DFT results

Task: estimate the PBE0 result for Ba3 C3 N10 O6 Si6 in #1.
Answer: theoretical band gap 6.42 eV

Q: What does DFT-HSE06 give for LiCu2VSe4 in P-42m?
A: The net magnetic moment is 0.00 μB/atom.